First-principles data

gaseous NiMe2, name: dimethylnickel; ωB97M-V//ωB97X-D3(BJ) (remark: a ground state's spin is unsure); E(anion, optimized) − E(anion, neutral geometry) -0.38 eV
gaseous SbFCl, name: chlorofluoroantimony; ωB97M-V//ωB97X-D3(BJ) (remark: a ground state's spin is unsure); E(anion, optimized) − E(anion, neutral geometry) -0.18 eV
gaseous NiClBr, name: bromochloronickel; ωB97M-V//ωB97X-D3(BJ) (remark: not a one-electron transition, so may not be a spectrum's first strong band); E(anion, optimized) − E(anion, neutral geometry) -0.06 eV
gaseous Co(MeCp)(CO), name: carbonyl(methylcyclopentadienyl)cobalt; ωB97M-V//ωB97X-D3(BJ) (remark: spin-contaminated; an electronic state is unsure); E(anion, optimized) − E(anion, neutral geometry) -0.39 eV